Simulation summary

r²SCAN run on amorphous InGaZnO4 (cooled at 270 K/ps), O atom (bonded to 1 In, 1 Ga and 1 Zn; 3.85 Å from the defect) at interstitial H (charge +1; as a hydroxyl; nearest metals Ga at 2.3 Å, In at 2.5 Å, Ga at 2.5 Å, Zn at 2.6 Å and Ga at 2.7 Å) (remark: not checked against measurements; a learned potential made the glass; without the cell's charged background, about 0.2 eV higher per unit of positive charge; with the core hole its sign may differ) finished: O 1s XPS binding energy shift (initial-state approximation) referenced to the mean of all O sites in the defect-free film = 0.23 eV, initial-state O 1s core-level shift (CLS) from the same atom's binding energy in the pristine structure = 0.19 eV